DFT results

We ran RPBE//rev-vdW-DF2 on the MoSi$_{2}$(10-11) surface reaction MoOCl$_{4}$* → MoOCl$_{3}$* + Cl* (hexagonal crystal structure, Si-terminated slab) (remark: this method puts whole depositions too far uphill) and found that its surface reaction energy ΔE, each adsorbate in its own cell is -0.74 eV. We ran r2SCAN+rVV10 on the reaction O-H* + Hf(OtBu)4 → O-Hf(OtBu)3* + tBuOH (Hf(OtBu)4 = tetrakis(tert-butoxo)hafnium) on amorphous TiO$_{2}$ with 4.1×10¹⁴ OH/cm² (1.46 nm² periodic slab model) (remark: not checked against measurements; one patch of a glass that a learned potential made; the path is probably at a poor site) and found that its E(adsorbed products) − E(separated reactants) is -2.11 eV, its reaction energy from the separated reactants to the separated products is -1.33 eV, its overall reaction energy, separated reactants to separated products (annealed surface) is -1.45 eV and its desorption energy E$_{des}$ of the gas-phase product is 0.78 eV. When IrO(Me-amd)* → Ir(Me-amd)* + O* on Ir(111) (Me-amd: N,N'-dimethylacetamidinate) is calculated with RPBE//rev-vdW-DF2 (remark: this method puts whole depositions too far uphill), the surface reaction energy ΔE, each adsorbate in its own cell is -0.17 eV. When the reaction Ru(C6H6)(chd·H)* + H2 → RuH(C6H6)(chd·H)* + H* (with that H on an atom that held the fragment) on methylated amorphous SiO2 (a model of SiOCH), with 2.8 Si-CH3 and 1.4 OH per nm², carrying the product of O-H* + Ru(C6H6)(chd) → O-Ru(C6H6)(chd·H)* (1.45 nm² periodic slab model) is calculated with ωB97M-V//r2SCAN+rVV10 (remark: not checked against measurements; a product has no bond to the surface, and might desorb; one patch of a glass that a learned potential made; other bonds change too; the slab may have a lower form), the E(adsorbed products) − E(separated reactants) is -0.44 eV. When the reaction CH3C(O)CHC(CH2)O* → CH2C(O)CHC(CH2)O* + H* on Ru(10-11) is calculated with r2SCAN+rVV10//rev-vdW-DF2 (remark: not checked against measurements), the surface reaction energy ΔE, each adsorbate in its own cell is -0.65 eV. We ran optB88-vdW//rev-vdW-DF2 on the reaction CH3C(N)NCHO* → CH3C(N)NCO* + H* on Cu(111) (remark: not checked against measurements) and found that its surface reaction energy ΔE, each adsorbate in its own cell is 0.55 eV. When the etch step *ReCl + *Cl → ReCl2(g) (the Re is an adatom, and takes Cl from the terrace) on Re(0001) with 1.0 Cl per nm² on its terrace (1.05 nm² cell) is calculated with r2SCAN+rVV10 (remark: not checked against measurements), the ΔE to the adsorbed final state, prior to desorption is 0.27 eV. We ran r2SCAN+rVV10 on the reaction Cl* + H* → HCl(g) (recombinative desorption) at neighbouring atoms of two dimers in one row (Ge-Cl and Ge-H) on otherwise clean Ge(001)-2×1 under −3.0% in-plane strain (2.41 nm² simulation cell) (remark: not checked against measurements; a state with two lone dangling bonds may have a lower, spin-polarized form) and found that its ΔE to the non-interacting products (reaction energy) is 1.72 eV, its energy change of reaction up to the adsorbed products is 1.29 eV and its desorption energy E$_{des}$ (gaseous product) is 0.43 eV. We ran rev-vdW-DF2//r2SCAN+rVV10 on the reaction [C2H3O2]* + HfCp(OMe)3 → OMe* + [C2H3O2]Hf(C5H5)(OMe)2 (HfCp(OMe)3 = (cyclopentadienyl)trimethoxohafnium) at a full inhibitor layer of acetic acid (bound by AcOH + NH2* → C2H3O2* + NH3; 4.3 per nm²) on amorphous Si$_{3}$N$_{4}$ surface with 4.3 NH$_{2}$ nm⁻² and 4.3 NH nm⁻² (1.16 nm² periodic slab model) (remark: not checked against measurements; its edge-sharing tetrahedra may be unusually reactive; one patch of a glass that a learned potential made; the slab has a lower form) and found that its reaction energy from the separated reactants to the separated products is -0.33 eV. We ran rev-vdW-DF2//r2SCAN+rVV10 on the reaction [C4H4N]* + HfCl4 → Cl* + [C4H4N]HfCl3 at a full inhibitor layer of pyrrole (bound by pyrrole + OH* → C4H4N* + H2O; 3.3 per nm²) on amorphous HfO$_{2}$ with 6.7×10¹⁴ OH/cm² (1.19 nm² periodic slab model) (remark: not checked against measurements; one patch of a glass that a learned potential made; other bonds change too) and found that its reaction energy from the separated reactants to the separated products is -0.03 eV. We ran optB88-vdW//rev-vdW-DF2 on the reaction WO$_{2}$Cl$_{2}$* + Zn* → WO$_{2}$Cl* + ZnCl* on the W(110) surface (remark: this method puts whole depositions too far uphill; a pose with a barely broken bond is lower) and found that its surface reaction energy ΔE, each adsorbate in its own cell is -0.14 eV. When the elementary step CH$_{3}$Cl* → CH$_{3}$* + Cl* at the Al/Ni-terminated (110) surface of NiAl is calculated with RPBE//rev-vdW-DF2 (remark: not checked against measurements), the surface reaction energy ΔE, each adsorbate in its own cell is -0.36 eV. We ran RPBE//rev-vdW-DF2 on Cp(ads) → cyclo[CCHCHCHCH](ads) + H(ads) on the Rh(111) surface (remark: not checked against measurements) and found that its surface reaction energy ΔE, each adsorbate in its own cell is 0.74 eV. When the reaction MoHCl$_{4}$* + H* → MoCl$_{4}$* + H$_{2}$* on the Mo(110) surface is calculated with r2SCAN+rVV10//rev-vdW-DF2 (remark: this method puts whole depositions too far uphill), the surface reaction energy ΔE, each adsorbate in its own cell is -0.03 eV. When the reaction [C5H7O2]* + Ru(tmm)(CO)3 → [C5H7O2]Ru(tmm)(CO)2* + CO (Ru(tmm)(CO)3 = tricarbonyl(trimethylenemethane)ruthenium) at a full inhibitor layer of acetylacetone (enol) (bound by Hacac → C5H7O2* + ½ H2; 2.7 per nm²), less one molecule per cell, on clean Co(0001) (1.47 nm² periodic slab model) is calculated with rev-vdW-DF2//r2SCAN+rVV10 (remark: not checked against measurements; other bonds change too), the E(adsorbed products) − E(separated reactants) is -1.19 eV and the reaction energy from the separated reactants to the separated products is -0.24 eV. We ran r2SCAN+rVV10//rev-vdW-DF2 on the reaction cyclo[CH(SiH2)CHCHCHCH]* → (Cp)* + SiH2* on Co/Si-terminated CoSi(100) (remark: not checked against measurements; the slab's lower magnetic state isn't used) and found that its surface reaction energy ΔE, each adsorbate in its own cell is 0.43 eV.